First-principles data

With DFT-r2SCAN, we obtain for CoPdCu (space group P4/nmm) a mean Bader charge on cobalt atoms of 0.24 e, a mean Bader charge on palladium atoms of -0.37 e and a mean Bader charge on copper atoms of 0.13 e.